Relaxed structures from a DFT study of the gas-phase protolysis NbBr5 + H2O2 → Nb(OOH)Br4 + HBr

They can include metastable forms and fragments. Learned potentials proposed many of the starting structures.

A free molecule (4 Br, 1 H, 1 Nb and 2 O atoms, singlet), relaxed in ωB97X-D3(BJ):
8
pbc="F F F"
Nb 0.227 -0.133 -0.41
Br 0.287 1.715 -1.992
Br 0.556 -1.602 -2.351
Br 2.41 -0.604 0.468
Br -1.899 -1.31 -0.001
O -0.307 1.39 0.684
O -0.173 0.403 1.708
H -1.1 0.141 1.893

The reactants' complex (5 Br, 2 H, 1 Nb and 2 O atoms, singlet), relaxed in ωB97X-D3(BJ):
10
pbc="F F F"
Nb 0.851 0.273 0.534
Br 0.499 2.674 0.673
Br 0.556 -2.183 0.112
Br -0.76 -0.009 2.406
Br 2.88 0.097 1.744
Br 1.665 0.49 -1.744
O -1.532 -0.503 -1.694
H -0.965 -1.284 -1.508
O -1.246 0.327 -0.582
H -1.948 0.118 0.059
